Calculated properties

compound; space group; case; theory; remark; result; experiment
wurtzite GaP; -; under biaxial strain of +1.5% in the (11-20) plane; BLYP; doubtful; static k value 13.9; unstrained GaP (cubic, F-43m): static permittivity 11.11
Ti2NbAl3; P-3m1; -; DFT (LDA); -; ΔH_f -0.28 eV/atom; -
ZnMoPt6; P4/mmm; lattice parameters set to MgMoPt6 values; DFT-r2SCAN; -; "mean nearest-neighbor separation 2.762 angstrom; mean Zn-site bond distance (CN = 12) 2.798 angstrom"; -
BeAg2GeSe4; I-4; -; DFT-r2SCAN; -; hole conductivity effective mass (directional harmonic mean) 0.346 mₑ; -
wurtzite BeTe; -; -; PET-OMAD-S (machine-learned potential); -; "Hill-averaged shear modulus G_H 40.41 GPa; Young's modulus (Voigt–Reuss–Hill average) 98.72 GPa; c11 117.4 GPa; c12 36.39 GPa; c13 22.03 GPa; c33 136.3 GPa"; -
Ba2Ta2O7; C2/m; -; HSE06+BSE; -; "binding energy of the lowest zero-momentum exciton 1.453 eV; spectral position of the lowest-energy bright exciton 4.539 eV; n at 589 nm including e–h interaction 1.915"; -
AlAsSiSe; P3m1; -; rSCAN; -; calculated minimum direct band gap 2.062 eV; -
BeZnS2; P-4m2; +1.5% uniaxial strain parallel to [001]; LAK; -; "strain-induced change in total energy 0.880 meV per atom; uniaxial stress (+ tensile, − compressive) 1.424 GPa"; -